Crystal & Symmetry & Case & Functional & Result \\
\hline
Li₁₈Cd₁₁Sn₉SbHS₃₉ & No. 1 & - & HSE06 & calculated direct gap Eg^dir 2.69 eV; calculated energy gap including spin-orbit interaction 2.68 eV \\
PdHfO₄ & No. 13 & neutral missing O atom (v(O)), O-rich & r2SCAN & defect formation energy 2.4 eV \\
CaHf₂N₃ & No. 12 & - & r2SCAN & rigidity modulus 166 GPa; elastic modulus 396 GPa \\
Ba₂BiCuO₆ & No. 225 & - & r2SCAN+U & E_f -1.8 eV/atom \\